Computed values

compound & space group & system & method & remark & result \\
\hline
4H-SiC & P63mc & B on Si's site next to O on C's site, 4H polytype, charge +1, Cs symmetry, local vibrational mode: the 2nd highest of 2, mostly of atoms other than the defect's B and O, in a phonon gap & r²SCAN & its lab check passed, but had no case like this & isotope shift of the harmonic wavenumber (¹⁰B in place of ¹¹B at the defect's B) 1.6 cm-1; isotope shift of the harmonic wavenumber (¹³C in place of ¹²C at a C 1.64 Å from the defect's B) -10.0 cm-1 \\
α-gallium mononitride & - & defect pair of boron replacing gallium and manganese replacing gallium, charge -1, C1 symmetry, local vibrational mode: the 2nd highest of 7 & r²SCAN & may lie within the host's longitudinal optical band & isotope shift of the harmonic wavenumber (¹⁰B in place of ¹¹B at the defect's B) 11.4 cm-1 \\